Simulation summary

bare copper(111) versus amorphous SiO2, OH coverage 4.1 nm⁻², initial uptake of AlCl3 after the inhibitor butanethiol (100 Pa; a layer with a one-molecule gap in each cell wherever it stays), precursor partial pressure 10 Pa / transition-state theory on optB88-vdW//r2SCAN+rVV10 (no better than guessing on published processes) (remark: r2SCAN+rVV10 missed its lab check on sticking probabilities; first steps on ideal surfaces, not a film's selectivity; one patch of a glass that a learned potential made; the limits are for a further step that takes 1 s or no time; the reference surface relaxed to a lower form; the slab has a lower form; this approach missed its lab check on selectivity; uptake on Cu(111) is rough; uptake on SiO2 may be too high) / lower limit of log10 of the uptake rate on Cu(111) over that on SiO2 (150 °C): -4.6 / lower limit of log10 of the uptake rate on Cu(111) over that on SiO2 (250 °C): -6.9 / upper limit of log10 of the uptake rate on Cu(111) over that on SiO2 (150 °C): -1.5 / upper limit of log10 of the uptake rate on Cu(111) over that on SiO2 (250 °C): -2.0